Calculated properties

## initially bare Ge(100), with buckled dimers (p(2×2)), after adsorbing 3.1 S per nm², reaction H2S(g) → S(surface) + H2(g), 1.28 nm² cell
RPBE//r2SCAN+rVV10 results
remark: r2SCAN+rVV10 missed its lab check on metals; a rebuilt layer, which a real surface needn't reach
average ΔE of reaction over the coverage range from zero to the present coverage: -0.55 eV

## rearranged form of bare monoclinic ZrO2(001), after replacing 8.4 O per nm² by 2 F each, reaction O(surface) + 2 HF(g) → 2 F(surface) + H2O(g), 1.07 nm² cell
r2SCAN+rVV10 results
remark: not checked against measurements; a rebuilt layer, which a real surface needn't reach
average ΔE of reaction over the coverage range from zero to the present coverage: -2.13 eV
mean reaction energy between 5.6 nm⁻² and this coverage: -1.51 eV

## α-quartz SiO2(10-10) with 7.6 vicinal silanols per nm², after adsorbing 4.6 HF per nm², reaction HF(g) → HF(surface, split or whole), 1.31 nm^2 surface supercell
RPA@PBEsol//r2SCAN+rVV10 results
remark: not checked against measurements
average ΔE of reaction over the coverage range from zero to the present coverage: -0.69 eV

## S/Mo(211) with 2.1 S atoms nm⁻² adsorbed on the originally clean surface, reaction 1/2 S2(g) → S(surface), 0.97 nm^2 surface supercell
rev-vdW-DF2//r2SCAN+rVV10 results
remark: r2SCAN+rVV10 missed its lab check; r2SCAN+rVV10's magnetism here may be an artefact
average ΔE of reaction over the coverage range from zero to the present coverage: -3.59 eV
mean reaction energy between 1.0 nm⁻² and this coverage: -3.64 eV

## I adsorbed on clean InP(110), coverage 8.2 nm⁻², reaction I(g) → I(surface), 1.47 nm^2 surface supercell
r2SCAN+rVV10 results
remark: this method missed its lab check on metals; a rebuilt layer, which a real surface needn't reach
average ΔE of reaction over the coverage range from zero to the present coverage: -2.28 eV

## bixbyite Y2O3(111) with 0.5 O nm⁻² substituted by S, starting from the clean surface, reaction O(surface) + 1/2 S2(g) → S(surface) + 1/2 O2(g), 1.94 nm^2 surface supercell
HSE06//r2SCAN+rVV10 results
remark: not checked against measurements
average ΔE of reaction over the coverage range from zero to the present coverage: 1.26 eV

## initially bare Si(100), with buckled dimers (p(2×2)), after adsorbing 13.5 S per nm², reaction 1/2 S2(g) → S(surface), 1.18 nm² cell
r2SCAN+rVV10 results
remark: this method missed its lab check on metals; a rebuilt layer, which a real surface needn't reach
average ΔE of reaction over the coverage range from zero to the present coverage: -2.19 eV
mean reaction energy between 10.2 nm⁻² and this coverage: -1.89 eV

## hexagonal 4H-SiC(11-20), initially bare, with I adsorbed at 3.7 per nm², reaction HI(g) → I(surface) + 1/2 H2(g), 1.07 nm^2 surface supercell
rev-vdW-DF2//r2SCAN+rVV10 results
remark: r2SCAN+rVV10 missed its lab check on metals
average ΔE of reaction over the coverage range from zero to the present coverage: -1.48 eV

## F/Ag(111) with 20.8 F atoms nm⁻² adsorbed on the originally clean surface, reaction F(g) → F(surface), 0.86 nm^2 surface supercell
RPBE//r2SCAN+rVV10 results
remark: r2SCAN+rVV10 missed its lab check; a rebuilt layer, which a real surface needn't reach
average ΔE of reaction over the coverage range from zero to the present coverage: -2.87 eV

## S adsorbed on clean TiN(100), coverage 5.6 nm⁻², reaction S(g) → S(surface), 0.71 nm^2 surface supercell
RPBE//r2SCAN+rVV10 results
remark: not checked against measurements; a rebuilt layer, which a real surface needn't reach
average ΔE of reaction over the coverage range from zero to the present coverage: -3.30 eV

## Br adsorbed on clean GaAs(110), coverage 11.8 nm⁻², reaction HBr(g) → Br(surface) + 1/2 H2(g), 1.35 nm^2 surface supercell
rev-vdW-DF2//r2SCAN+rVV10 results
remark: r2SCAN+rVV10 missed its lab check on metals; a rebuilt layer, which a real surface needn't reach
average ΔE of reaction over the coverage range from zero to the present coverage: -0.83 eV

## initially bare NiSi(010) surface (Pnma, shortest axis b) at an adsorbed O coverage of 10.6 nm⁻², reaction 1/2 O2(g) → O(surface), 1.13 nm^2 surface supercell
r2SCAN+rVV10 results
remark: not checked against measurements; a rebuilt layer, which a real surface needn't reach; the starting surface has a lower form
average ΔE of reaction over the coverage range from zero to the present coverage: -4.09 eV
mean reaction energy between 7.1 nm⁻² and this coverage: -4.20 eV

## S/Al(100) with 18.9 S atoms nm⁻² adsorbed on the originally clean surface, reaction 1/2 S2(g) → S(surface), 1.27 nm^2 surface supercell
RPBE//r2SCAN+rVV10 results
remark: r2SCAN+rVV10 missed its lab check; a rebuilt layer, which a real surface needn't reach
average ΔE of reaction over the coverage range from zero to the present coverage: -2.10 eV
mean reaction energy between 12.6 nm⁻² and this coverage: -2.05 eV

## initially bare (1-102) surface of α-Al2O3 after O → 2 Br exchange at 6.6 O sites per nm², reaction O(surface) + 2 HBr(g) → 2 Br(surface) + H2O(g), 1.22 nm^2 surface supercell
HSE06//r2SCAN+rVV10 results
remark: not checked against measurements; a rebuilt layer, which a real surface needn't reach
average ΔE of reaction over the coverage range from zero to the present coverage: -0.32 eV
mean reaction energy between 4.1 nm⁻² and this coverage: 0.41 eV

## initially bare ZrN(100) in which 2.4 N per nm² have been substituted by O, reaction N(surface) + H2O(g) + 1/2 H2(g) → O(surface) + NH3(g), 0.84 nm^2 surface supercell
rev-vdW-DF2//r2SCAN+rVV10 results
remark: not checked against measurements
average ΔE of reaction over the coverage range from zero to the present coverage: -0.33 eV
mean reaction energy between 1.2 nm⁻² and this coverage: -0.28 eV

## initially bare rutile TiO2(110), after replacing 2.6 O per nm² by S, reaction O(surface) + H2S(g) → S(surface) + H2O(g), 1.15 nm^2 surface supercell
r2SCAN+rVV10 results
remark: not checked against measurements; sensitive to the slab's thickness
average ΔE of reaction over the coverage range from zero to the present coverage: 0.64 eV
mean reaction energy between 1.7 nm⁻² and this coverage: 0.55 eV

## pristine p(2×2)-reconstructed Si0.5Ge0.5(100) slab with tilted dimers after Cl adsorption at 3.3 per nm², reaction 1/2 Cl2(g) → Cl(surface), 1.23 nm^2 surface supercell
RPBE//r2SCAN+rVV10 results
remark: r2SCAN+rVV10 missed its lab check on metals; one random arrangement of the alloy
average ΔE of reaction over the coverage range from zero to the present coverage: -2.16 eV
mean reaction energy between 1.6 nm⁻² and this coverage: -2.22 eV

## diamond(111), with one H on each top C atom, after replacing 18.3 H per nm² by F, reaction H(surface) + 1/2 F2(g) → F(surface) + 1/2 H2(g), 0.88 nm^2 surface supercell
RPBE//r2SCAN+rVV10 results
remark: r2SCAN+rVV10 missed its lab check on metals
average ΔE of reaction over the coverage range from zero to the present coverage: -1.29 eV

## O-modified Ir(111) (0.25 ML O in fcc threefold hollows, 2×2) with 3.9 F per nm² adsorbed, reaction F(g) → F(surface), 1.02 nm^2 surface supercell
r2SCAN+rVV10 results
remark: this method missed its lab check
average ΔE of reaction over the coverage range from zero to the present coverage: -3.57 eV

## initially bare rutile GeO2(110), after replacing 3.7 O per nm² by S, reaction O(surface) + 1/2 S2(g) → S(surface) + 1/2 O2(g), 1.07 nm² cell
r2SCAN+rVV10 results
remark: not checked against measurements; a rebuilt layer, which a real surface needn't reach; sensitive to the slab's thickness
average ΔE of reaction over the coverage range from zero to the present coverage: 1.87 eV

## GaN (10-10) slab with every top Ga bonded to one NH2 and every top N to one H, after swapping 4.1 NH2/nm² for Cl, reaction NH2(surface) + HCl(g) → Cl(surface) + NH3(g), 0.99 nm^2 surface supercell
r2SCAN+rVV10 results
remark: not checked against measurements
average ΔE of reaction over the coverage range from zero to the present coverage: -1.05 eV
mean reaction energy between 2.0 nm⁻² and this coverage: -0.96 eV

## Cl/Rh(100) with 10.5 Cl atoms nm⁻² adsorbed on the originally clean surface, reaction HCl(g) → Cl(surface) + 1/2 H2(g), 1.15 nm^2 surface supercell
RPBE//r2SCAN+rVV10 results
remark: r2SCAN+rVV10 missed its lab check; r2SCAN+rVV10's magnetism here may be an artefact
average ΔE of reaction over the coverage range from zero to the present coverage: -0.23 eV

## AlN(0001) (0.75 ML NH2 and 0.25 ML NH3 filling the Al top sites) + 4.0 HCl adsorbed per nm², reaction HCl(g) → HCl(surface, split or whole), 1.00 nm^2 surface supercell
rev-vdW-DF2//r2SCAN+rVV10 results
remark: not checked against measurements; the polar slab has an unscreened field
average ΔE of reaction over the coverage range from zero to the present coverage: -1.28 eV
mean reaction energy between 2.0 nm⁻² and this coverage: -1.09 eV

## initially bare cubic TaN(100), after adsorbing 7.8 O per nm², reaction 1/2 O2(g) → O(surface), 0.77 nm² cell
r2SCAN+rVV10 results
remark: not checked against measurements; a rebuilt layer, which a real surface needn't reach; r2SCAN+rVV10's magnetism here may be an artefact; the starting surface has a lower form
average ΔE of reaction over the coverage range from zero to the present coverage: -4.41 eV
mean reaction energy between 5.2 nm⁻² and this coverage: -4.46 eV